First-principles data

(100) face of silicon, 2×1 reconstructed and covered with one hydrogen per dimer atom, after gaining 5.1 HF units per square nanometer, recoil ejection of H from the surface, topmost H, bonded to 1 surface Si atom, initial velocity along the outward normal, 1.18 nm² supercell, T = 0 K
functional: r²SCAN
remark: Bader's method divides the host's own bonds unreliably
average QTAIM charge of the Si atoms directly bonded to it before the impulse: 2.02 e